DFT results

Formula; Symmetry; Case; Method; Result
trigonal vanadium hafnium niobium carbide VHfNbC3; #156; -; r2SCAN; "a 3.147 angstrom; c lattice constant 7.600 angstrom; density 9.128 g/cm3; mean NN distance 2.189 angstrom; shortest interatomic distance d_min 2.127 angstrom"
LaBi3Fe4O12; Pm; neutral Bi vacancy (site 3 of 3), 40-atom cell; r2SCAN; "mean outward relaxation of the nearest neighbours around the defect 0.212 angstrom; maximum host-atom displacement Δr_max 0.332 angstrom"
tetragonal lanthanum titanium aluminum germanide LaTiAlGe2(1 0 0) surface; #119; t_film = 10.2 Å; PET-OMat-S (machine-learned potential); γ_surf 1.2 J m⁻²
tetragonal yttrium palladium antimonide YPd4Sb2; #136; -; r2SCAN; "a 7.881 angstrom; c lattice constant 4.326 angstrom"